Simulation summary

## Rh₃Ge₂ in P3̄m1, no. 164
r2SCAN results
ρ × λ parallel to the c axis: 14.43 10⁻¹⁶ Ω m²